DFT results

## FePdNi4 (space group C2/m), (100)-oriented surface, 11.3 Å film
HSEsol results
work function: 4.3 eV